PtRhAl2 (space group I-4m2); GGA-PBEsol; c13 140.2 GPa; c33 273.5 GPa; c44 23.23 GPa; orientationally averaged unscreened plasma frequency 5.422 eV; basal-plane Drude plasma energy ħω_p 5.785 eV; ħω_p,c 4.611 eV
KIrS2 (space group R3m); GGA-PBEsol; c13 40.82 GPa; c33 97.62 GPa; c44 29.38 GPa; Poisson's ratio (Voigt–Reuss–Hill average) 0.277; polycrystalline P-wave velocity 4.570 km s⁻¹; isotropic aggregate V_S 2.537 km s⁻¹
Hf2Mn2Al3 (space group P6/mmm); GGA-PBEsol (remark: not the ground state); c13 46.97 GPa; c33 286.5 GPa; c44 76.92 GPa; maximum zone-centre vibrational frequency of the computational cell 561.9 1/cm; maximum spin magnetic moment on a single atom 2.421 Bohr magnetons; Poisson's ratio (Voigt–Reuss–Hill average) 0.230
cesium bromodichloride (CsBrCl2) (space group R-3m); r²SCAN; c13 3.18 GPa; c33 41.25 GPa; c44 4.62 GPa; Poisson's ratio (Voigt–Reuss–Hill average) 0.278; polycrystalline P-wave velocity 2.525 km s⁻¹; isotropic aggregate V_S 1.401 km s⁻¹